Simulation summary

Formula & System & Method & Remark & net GPC (Ni, 100 °C) [atoms/nm²] & net GPC (Si, 100 °C) [atoms/nm²] & net GPC (Ni, 300 °C) [atoms/nm²] & net GPC (Si, 300 °C) [atoms/nm²] \\
\hline
thermal ALD of NiSi2 on Si-terminated NiSi2(111) from Ni(iPr-dad)2, then SiH3N(CH3)2 & doses: 10 Pa for 2 s then 100 Pa for 10 s, with 5 s purges, iPr-dad: 1,4-diisopropyl-1,4-diazabutadiene & a mean-field microkinetic model on r2SCAN+rVV10//rev-vdW-DF2 (worse than guessing on published processes) & this model missed its lab check; growth from the precursor alone may be false; the model has no sink for the precursor's carbon, so any that stays limits growth; no growth of NiSi2, with solid SiC favoured; that may be false, as this functional puts deposition too far uphill; not yet steady & 0.00 & 0.00 & 0.00 & 0.00 \\